Simulation summary

We ran PBEsol on Mg on B's site in BN (space group F-43m) (charge +1, 2 unpaired electrons) (remark: rough, as its spin state depends on the k-points) and found that its d(Mg–N) to the closest N atom is 1.82 Å, its k_stretch(Mg–N) for the nearest N is 20.4 eV/Å², its d(Mg–N) for the 2nd–4th nearest N atoms is 1.85 Å and its k_stretch(Mg–N) for the 2nd–4th closest N atoms to Mg is 16.6 eV/Å².

When a magnesium interstitial in β-silicon nitride (space group P63/m) (net charge +2 e) is calculated with PBEsol, the d(Mg–N) for the 6 closest N atoms is 2.39 Å.